DFT results

Task: estimate the PBEsol on r²SCAN geometries result for the mean line of the regular Pt atoms inside the electrode in a stack of monoclinic HfO2(010) between Pt(111) electrodes (remark: one small model of the interface).
Answer: spread (standard deviation) of initial-state 4f core-level shifts among platinum atoms 0.04 eV